{"formula": "ReMo2S3Se3", "sg": "P3m1", "xc": "SCAN", "electronic DOS in a window of about ±0.2 eV centered on the Fermi energy [states/eV per atom]": 0.424}
{"formula": "Y3NiZn2Al3", "sg": "P-62m", "case": "-1% axial strain in the [0001] direction", "xc": "GGA-PBEsol", "electronic DOS in a window of about ±0.2 eV centered on the Fermi energy [states/eV per atom]": 0.675, "strain energy E_s [meV/atom]": 0.178, "axial stress under uniaxial loading (tensile positive) [GPa]": -0.362}
{"formula": "Ir3PtCu", "sg": "R3m", "case": "P = 2.5 GPa", "xc": "vdW-DF-cx", "electronic DOS in a window of about ±0.2 eV centered on the Fermi energy [states/eV per atom]": 1.131}
{"formula": "TiMn2Te6", "sg": "C2/m", "case": "[010]–[001] shear strain: +3%", "xc": "r²SCAN+rVV10", "electronic DOS in a window of about ±0.2 eV centered on the Fermi energy [states/eV per atom]": 0.499, "spin polarization near E_F [%]": 43.77, "maximum spin magnetic moment on a single atom [μ_B]": 3.399}
{"formula": "AgCu6", "sg": "R-3m", "xc": "r²SCAN", "electronic DOS in a window of about ±0.2 eV centered on the Fermi energy [states/eV per atom]": 0.296}
{"formula": "NbMo3CN3", "sg": "P3m1", "case": "biaxially strained by +1.6% in the (0001) plane", "xc": "r²SCAN", "electronic DOS in a window of about ±0.2 eV centered on the Fermi energy [states/eV per atom]": 0.331, "strain energy E_s [meV/atom]": 10.26, "⟨σ_∥⟩ (tension positive) [GPa]": 9.873}
{"formula": "NbVPd6", "sg": "P-6m2", "xc": "HSE", "electronic DOS in a window of about ±0.2 eV centered on the Fermi energy [states/eV per atom]": 0.292, "spin polarization near E_F [%]": 36.66, "maximum spin magnetic moment on a single atom [μ_B]": 2.206}
{"formula": "Nb2NiBi", "sg": "P2_1/m", "case": "biaxially strained by +0.5% in the (010) plane", "xc": "HSE", "electronic DOS in a window of about ±0.2 eV centered on the Fermi energy [states/eV per atom]": 0.530, "strain energy E_s [meV/atom]": 0.333, "⟨σ_∥⟩ (tension positive) [GPa]": 0.484}